Computed values

Cr3O8 (P-3), double counting: following, bands: r2scan, kelvin: 600
functional: r2SCAN+DMFT at 600 K, paramagnetic
calculated energy gap of the paramagnetic state from dynamical mean-field theory: 0.0 eV
largest long-lived local moment of the paramagnet along a single axis from dynamical mean-field theory: 1.83 μ_B
largest DMFT instantaneous local moment m_inst along the spin quantisation axis: 2.25 μ_B

Sr2FeRuO6 (C2/m), double counting: following, kelvin: 600
functional: PBEsol+DMFT at 600 K, paramagnetic
calculated energy gap of the paramagnetic state from dynamical mean-field theory: 0.8 eV
largest long-lived local moment of the paramagnet along a single axis from dynamical mean-field theory: 4.60 μ_B
largest DMFT instantaneous local moment m_inst along the spin quantisation axis: 4.64 μ_B